Computed values

formula, symmetry, system, method, work function [eV]
MoTa5, P4/mmm, "(110) face, 9.2 Å slab", PBEsol, 4.81